Simulation summary

crystal  space group  system  method  remark  result
CuGeP2  I-42d  +1% biaxial strain in the (001) plane  PET-OMat-S (machine-learned potential)  without LO-TO splitting  highest phonon wavenumber at q = 0 (without LO–TO splitting) 342 1/cm
HfNiSi  I4/mmm  -  DFT-PBEsol  -  C33 351.0 GPa; C44 108.4 GPa; orientationally averaged unscreened plasma frequency 4.162 eV; Drude ħω_p (ab-plane component) 3.344 eV; ħω_p,c 5.441 eV; orientationally averaged ρλ figure of merit 11.08 10⁻¹⁶ Ω m²
ordered ZnS0.2Te0.8  No. 82  -  PBEsol+D3(BJ)  -  atomic volume 24.9 Å³ per atom
Zn2AgB  No. 160  -  r2SCAN+SOC  -  calculated VBM–CBM gap 0.00 eV
lithium zinc phosphate  No. 82  -  DFT-PBEsol  -  Debye temperature derived from elastic moduli 425.2 K
Zr2N  No. 136  -  r2SCAN+SOC  -  atomic volume 16.1 Å³ per atom
Nb2Mn  No. 140  -  MACE-MPA-0 (machine-learned potential)  -  atomic volume 16.3 Å³ per atom
Se2S  No. 5  -0.5% biaxial strain in the (010) plane  HSE06+D3  without LO-TO splitting  highest phonon wavenumber at q = 0 (without LO–TO splitting) 374 1/cm